orthorhombic Zr4Ga3Al [Pmm2, No. 25] / r2SCAN meta-GGA / mean Zr Bader volume: 16.8 Å^3 / mean Ga Bader volume: 23.1 Å^3 / mean Al Bader volume: 18.8 Å^3
rhombohedral BaNi4Sb2 [R-3m, No. 166] / r2SCAN meta-GGA / mean Ba Bader volume: 28.5 Å^3 / mean Ni Bader volume: 12.9 Å^3 / mean Sb Bader volume: 26.3 Å^3
SrCuHg2F8 [P-1] / r²SCAN+U / mean Sr Bader volume: 16.0 Å^3 / mean Cu Bader volume: 10.7 Å^3 / mean Hg Bader volume: 17.7 Å^3 / mean F Bader volume: 13.7 Å^3
triclinic C8H12F6N4O6S2Zn [P-1, No. 2] / r²SCAN+rVV10 / mean Zn Bader volume: 8.9 Å^3 / mean C Bader volume: 7.1 Å^3 / mean O Bader volume: 16.8 Å^3 / mean N Bader volume: 14.3 Å^3 / mean H Bader volume: 6.3 Å^3 / mean S Bader volume: 4.8 Å^3
tetragonal KGaPo2 [I4/mcm, No. 140] / r²SCAN+rVV10 / mean K Bader volume: 21.6 Å^3 / mean Ga Bader volume: 19.5 Å^3 / mean Po Bader volume: 46.9 Å^3
Ba2Mg15Zn2 [R-3m] / r2SCAN meta-GGA / mean Ba Bader volume: 31.9 Å^3 / mean Mg Bader volume: 19.4 Å^3 / mean Zn Bader volume: 32.9 Å^3
tetragonal ScNiRu2C [P4/mmm, No. 123] / r2SCAN meta-GGA / mean Sc Bader volume: 9.8 Å^3 / mean Ni Bader volume: 11.9 Å^3 / mean Ru Bader volume: 16.8 Å^3 / mean C Bader volume: 7.9 Å^3
Mg5RhPd4 [P4/mmm] / r2SCAN meta-GGA / mean Mg Bader volume: 5.4 Å^3 / mean Rh Bader volume: 25.6 Å^3 / mean Pd Bader volume: 25.5 Å^3
triclinic C12H12CdN4O5S [P-1, No. 2] / r²SCAN+rVV10 / mean Cd Bader volume: 15.3 Å^3 / mean C Bader volume: 9.7 Å^3 / mean O Bader volume: 17.3 Å^3 / mean N Bader volume: 14.4 Å^3 / mean H Bader volume: 4.9 Å^3 / mean S Bader volume: 24.8 Å^3
YAg4Al8 [I4/mmm] / r2SCAN meta-GGA / mean Y Bader volume: 17.1 Å^3 / mean Ag Bader volume: 23.0 Å^3 / mean Al Bader volume: 14.6 Å^3
C7H6NNaO3S2 [P212121] / r²SCAN+rVV10 / mean Na Bader volume: 8.4 Å^3 / mean C Bader volume: 10.9 Å^3 / mean O Bader volume: 17.7 Å^3 / mean N Bader volume: 16.3 Å^3 / mean H Bader volume: 5.2 Å^3 / mean S Bader volume: 18.7 Å^3
tetragonal TaGa2 [I41/amd, No. 141] / r2SCAN meta-GGA / mean Ta Bader volume: 16.1 Å^3 / mean Ga Bader volume: 15.9 Å^3
trigonal KNaWF6 [P-31c, No. 163] / r²SCAN+U / mean K Bader volume: 20.7 Å^3 / mean Na Bader volume: 8.3 Å^3 / mean W Bader volume: 11.3 Å^3 / mean F Bader volume: 17.7 Å^3
rhombohedral Ca5Rh12Ga7 [R-3m, No. 166] / r2SCAN meta-GGA / mean Ca Bader volume: 13.5 Å^3 / mean Rh Bader volume: 20.8 Å^3 / mean Ga Bader volume: 13.7 Å^3
tetragonal Sc2RuSi2 [P4/mbm, No. 127] / r2SCAN meta-GGA / mean Sc Bader volume: 10.8 Å^3 / mean Ru Bader volume: 22.8 Å^3 / mean Si Bader volume: 19.1 Å^3
tetragonal LaNi2Zn4 [P42/mnm, No. 136] / r2SCAN meta-GGA / mean La Bader volume: 21.1 Å^3 / mean Ni Bader volume: 15.5 Å^3 / mean Zn Bader volume: 14.4 Å^3
triclinic CdAl2B28 [P1, No. 1] / r2SCAN meta-GGA / mean Cd Bader volume: 14.1 Å^3 / mean Al Bader volume: 4.2 Å^3 / mean B Bader volume: 8.0 Å^3
LaFe3(BO3)4 [R32] / r²SCAN+U / mean La Bader volume: 17.9 Å^3 / mean Fe Bader volume: 7.6 Å^3 / mean B Bader volume: 1.5 Å^3 / mean O Bader volume: 13.3 Å^3
orthorhombic Ag2AsSe2S [Cmc21, No. 36] / r²SCAN+rVV10 / mean Ag Bader volume: 22.3 Å^3 / mean As Bader volume: 19.4 Å^3 / mean Se Bader volume: 28.4 Å^3 / mean S Bader volume: 25.1 Å^3
K3Sr(CO3)(PO4) [P21/m] / r2SCAN meta-GGA / mean K Bader volume: 19.9 Å^3 / mean Sr Bader volume: 17.7 Å^3 / mean C Bader volume: 3.7 Å^3 / mean P Bader volume: 2.9 Å^3 / mean O Bader volume: 17.8 Å^3
tetragonal Cs2UTeI5 [I4mm, No. 107] / r²SCAN+U / mean Cs Bader volume: 42.9 Å^3 / mean U Bader volume: 21.4 Å^3 / mean Te Bader volume: 54.1 Å^3 / mean I Bader volume: 52.5 Å^3
orthorhombic FrAg4Cl7 [Immm, No. 71] / r²SCAN+rVV10 / mean Fr Bader volume: 41.1 Å^3 / mean Ag Bader volume: 17.1 Å^3 / mean Cl Bader volume: 26.8 Å^3
orthorhombic Sr4GaAl3 [Pmm2, No. 25] / r2SCAN meta-GGA / mean Sr Bader volume: 24.2 Å^3 / mean Ga Bader volume: 44.7 Å^3 / mean Al Bader volume: 41.2 Å^3
monoclinic Ba4IrI2Br [P2/m, No. 10] / r²SCAN+rVV10 / mean Ba Bader volume: 31.1 Å^3 / mean Ir Bader volume: 43.7 Å^3 / mean I Bader volume: 53.7 Å^3 / mean Br Bader volume: 40.4 Å^3